First-principles data

formula  space group  system  method  tensile surface stress averaged over directions [N/m]
orthorhombic LaSiAs3(100) slab  Pna2_1, No. 33  outermost layer 2 As, subsurface Si  r2SCAN  0.7
DyCoSn  Pnma  (101) surface, ending in DySn over Dy  r2SCAN  1.1
monoclinic Ba2SiP2(010) slab  P2_1/c, No. 14  outermost layer Ba, subsurface Ba and 2 P  r²SCAN+rVV10  0.5
MgZn2-type Os2Zr(10-12) slab  -  outermost layer Zr, subsurface 2 Os, Zr and Os  r2SCAN  2.3